First-principles data

[SevenNet-0 (machine-learned potential)] titanium orthosilicate (C222₁, #20) (remark: without LO-TO splitting): maximum zone-center phonon frequency (no LO-TO splitting) = 1141 cm⁻¹
[GGA-PBE] Ba1 Mg1 O7 Te2 (Ama2, #40), ε_[100] = -1.5%, uniaxial: computed bandgap = 2.0 eV
[r²SCAN] Bi2RuFeO6 (C2/m), at 3 GPa: distance from Bi to its farthest first-shell neighbor = 2.186 Å, change in cell volume = -2.131 %
[SCAN] ordered Hf₀.₂₅Zr₀.₅Ti₀.₂₅O₂ (C222, #21), shear strain of +4.5% between the [010] and [100] directions: ΔE vs. the undeformed cell = 2.626 meV per atom, shear stress = 1.205 GPa
[r²SCAN] ordered In₀.₇₅Al₀.₂₅P₀.₇₅As₀.₂₅ (P3m1, #156), ε_[0001] = +1.5%, uniaxial: m_h* (harmonic average over directions) = 0.208 m₀, ΔE vs. the undeformed cell = 2.221 meV per atom, σ_uniaxial (tensile > 0) = 1.923 GPa
[GGA-PBEsol] Mo1 Re1 Se4, nanosheet, at the lattice parameters of MoReS₄: mean nearest-neighbour distance = 2.497 Å, thickness excluding van der Waals radii = 3.679 Å, ⟨d⟩ from the Se site to its 3 NNs = 2.513 Å
[HSE06@PBE] Ga1 In1 O3 (R3c, #161): computed minimum direct band gap = 3.345 eV; vs experiment: Ga1 In1 O3 (β-Ga2O3 type, C2/m): band gap = 3.3 eV (approximate)
[PBE+D3(BJ)] ordered VSSe₀.₅Te₀.₅ (P3m1, #156): DOS within ~0.2 eV of E_F = 0.627 states/eV per atom, near-E_F spin polarization = -48.20 %, largest local magnetic moment (spin contribution) = 0.853 Bohr magnetons